DFT results

ordered Sr₀.₅Ca₀.₅F₂ (P4/mmm), substitutional Bi on the Ca site (Bi_{Ca}), 1 of 4 replaced by RPBE+D3 → cell spin magnetic moment 0.999 μ_B, highest spin magnetic moment among all atomic sites 0.590 μ_B
LaLuO₆Y₂ (Pm), neutral Y-site vacancy (V_{Y}) (4-fold site), 30-atom supercell by GGA-PBE → cell spin magnetic moment 3 μ_B, highest spin magnetic moment among all atomic sites 0.489 μ_B
BiSbSeTe₂, substitutional I on the Te site (I_{Te}) (site 2 of 4) in a sheet, 1 of 8 replaced by PBE+D3(BJ) (remark: doubtful) → cell spin magnetic moment 0.129 μ_B, highest spin magnetic moment among all atomic sites 0.017 μ_B
BiF₆Rb (R-3), neutral F-site vacancy (V_{F}), 24-atom simulation cell, +2% equibiaxial strain parallel to (0001) by GGA-PBE → cell spin magnetic moment 1 μ_B, highest spin magnetic moment among all atomic sites 0.170 μ_B
CrO₃ (Ama2), substitutional vanadium on the Cr site, x_V = 25% by SCAN → cell spin magnetic moment 1 μ_B, highest spin magnetic moment among all atomic sites 0.411 μ_B
CuAlCl4 (P-42c), neutral Cu vacancy, 24-atom cell by GGA-PBEsol → cell spin magnetic moment 1 μ_B, highest spin magnetic moment among all atomic sites 0.240 μ_B
O₃W (Pm-3m), neutral W-site vacancy (V_{W}), 32-atom supercell by r2SCAN meta-GGA → cell spin magnetic moment 6 μ_B, highest spin magnetic moment among all atomic sites 0.771 μ_B
wolframite InNbO₄, substitutional W on the Nb site (W_{Nb}), 1 of 4 replaced by r2SCAN meta-GGA → cell spin magnetic moment 1 μ_B, highest spin magnetic moment among all atomic sites 0.671 μ_B
Al₄C₃ (C2/m), neutral Al-site vacancy (V_{Al}) (site 2 of 2), 28-atom simulation cell, +1.2% equibiaxial strain parallel to (11-20) by DFT-LDA (remark: doubtful) → cell spin magnetic moment 0.206 μ_B, highest spin magnetic moment among all atomic sites 0.151 μ_B
CsH₆KMn (F-43m), neutral Cs-site vacancy (V_{Cs}), 36-atom supercell by GGA-PBE → cell spin magnetic moment 12.97 μ_B, highest spin magnetic moment among all atomic sites 2.301 μ_B
ordered W₀.₇₅Mo₀.₂₅S₂ (Imm2), substitutional Sb on the Mo site (Sb_{Mo}), 1 of 4 replaced by r2SCAN+rVV10 (remark: doubtful: the moment doesn't fit the electron count, so bands are partly filled on this k-mesh) → cell spin magnetic moment 0.779 μ_B, highest spin magnetic moment among all atomic sites 0.096 μ_B
AsGa₃PSb (P3m1), substitutional Sn on the Sb site (Sn_{Sb}), 1 of 4 replaced by PBE+D3(BJ) (remark: doubtful) → cell spin magnetic moment 0.482 μ_B, highest spin magnetic moment among all atomic sites 0.144 μ_B
O3-type NaCrS2 (R-3m), neutral S vacancy, 28-atom cell by r2SCAN meta-GGA → cell spin magnetic moment 21 μ_B, highest spin magnetic moment among all atomic sites 3.104 μ_B
BaBrI, neutral I-site vacancy (V_{I}) in a sheet, 36-atom supercell by GGA-PBEsol → cell spin magnetic moment 1 μ_B, highest spin magnetic moment among all atomic sites 0.025 μ_B
alpha-N₄Si₃, substitutional Se on the N site (Se_{N}) (site 1 of 4), 1 of 16 replaced by PBE+D3(BJ) → cell spin magnetic moment 1 μ_B, highest spin magnetic moment among all atomic sites 0.196 μ_B
ordered Ge₂.₅Si₀.₅N₄ (I-4), substitutional Bi on the Ge site (Bi_{Ge}) (site 2 of 2), x_Bi = 10% by GGA-PBE (remark: doubtful: the moment doesn't fit the electron count, so bands are partly filled on this k-mesh) → cell spin magnetic moment 0.778 μ_B, highest spin magnetic moment among all atomic sites 0.101 μ_B
AsBr₂RbSn₂ (P-6m2), substitutional S on the Br site (S_{Br}), 1 of 8 replaced by r2SCAN meta-GGA (remark: doubtful: the moment doesn't fit the electron count, so bands are partly filled on this k-mesh) → cell spin magnetic moment 0.557 μ_B, highest spin magnetic moment among all atomic sites 0.058 μ_B
α-CdSO4 (Pmn21), Cu substituting for Cd, 1 in 4 by GGA-PBE → cell spin magnetic moment 1 μ_B, highest spin magnetic moment among all atomic sites 0.617 μ_B
ordered Sn₀.₅Si₀.₅O₂ (I-4), substitutional Bi on the Si site (Bi_{Si}), 1 of 5 replaced by r2SCAN meta-GGA → cell spin magnetic moment 1 μ_B, highest spin magnetic moment among all atomic sites 0.174 μ_B
ordered SnS₁.₅Se₀.₅ (P3m1), substitutional P on the S site (P_{S}) (site 3 of 3), 1 of 12 replaced by DFT-LDA (remark: doubtful: the moment doesn't fit the electron count, so bands are partly filled on this k-mesh) → cell spin magnetic moment 0.562 μ_B, highest spin magnetic moment among all atomic sites 0.253 μ_B
ordered Mg₀.₂₅Zn₀.₇₅O (P3m1), substitutional Fe on the Zn site (Fe_{Zn}) (site 2 of 3), 1 of 12 replaced by PBE+U (remark: doubtful: the moment doesn't fit the electron count, so bands are partly filled on this k-mesh) → cell spin magnetic moment 4.5 μ_B, highest spin magnetic moment among all atomic sites 3.944 μ_B
GeSi₅ (P2/m), substitutional N on the Ge site (N_{Ge}), 1 of 4 replaced by GGA-PBEsol (remark: doubtful) → cell spin magnetic moment 0.102 μ_B, highest spin magnetic moment among all atomic sites 0.024 μ_B
ordered Mg₀.₅Zn₀.₅O (R-3m), neutral Zn-site vacancy (V_{Zn}), 28-atom supercell by GGA-PBEsol (remark: doubtful: the moment doesn't fit the electron count, so bands are partly filled on this k-mesh) → cell spin magnetic moment 1.846 μ_B, highest spin magnetic moment among all atomic sites 0.126 μ_B
spinel Ga₂O₄Zn (Fd-3m), neutral Zn-site vacancy (V_{Zn}), 28-atom supercell by WC → cell spin magnetic moment 2 μ_B, highest spin magnetic moment among all atomic sites 0.446 μ_B
Al₅GaN₆ (P31m), substitutional Cd on the Al site (Cd_{Al}) (site 2 of 2), x_Cd = 6.67% by r2SCAN+rVV10 (remark: doubtful) → cell spin magnetic moment 1 μ_B
SrTiO3 (P63/mmc), neutral Ti vacancy (site 1 of 2), 30-atom cell by r2SCAN meta-GGA (remark: doubtful) → cell spin magnetic moment 4 μ_B
inverse spinel Mg₂O₄Sn (Imma), substitutional Ga on the Sn site (Ga_{Sn}), 1 of 4 replaced by DFT-LDA (remark: doubtful) → cell spin magnetic moment 0.001 μ_B, highest spin magnetic moment among all atomic sites 0.000 μ_B
ordered Sn₀.₂₅Si₀.₇₅C (P-43m), substitutional Al on the Sn site (Al_{Sn}), 1 of 8 replaced by r2SCAN+D3(BJ) (remark: doubtful) → cell spin magnetic moment 0.007 μ_B, highest spin magnetic moment among all atomic sites 0.000 μ_B
AlNbO₄ (Pnc2), substitutional Si on the Al site (Si_{Al}), 1 of 4 replaced by r2SCAN meta-GGA → cell spin magnetic moment 1 μ_B, highest spin magnetic moment among all atomic sites 0.162 μ_B
ordered Ta₁.₅Nb₀.₅O₅ (Pm), substitutional F on the O site (F_{O}) (site 8 of 10), x_F = 5% by r2SCAN meta-GGA (remark: doubtful) → cell spin magnetic moment 0.309 μ_B, highest spin magnetic moment among all atomic sites 0.066 μ_B
AlGaInO₆Sc (R3), substitutional Mg on the In site (Mg_{In}), 1 of 4 replaced by GGA-PBEsol → cell spin magnetic moment 0.998 μ_B, highest spin magnetic moment among all atomic sites 0.078 μ_B
C, B substitutional (B_{C}) in a sheet, +2% in-plane biaxial strain, 3.12% B doping by HSE06 hybrid DFT (remark: doubtful) → cell spin magnetic moment 0.500 μ_B, highest spin magnetic moment among all atomic sites 0.033 μ_B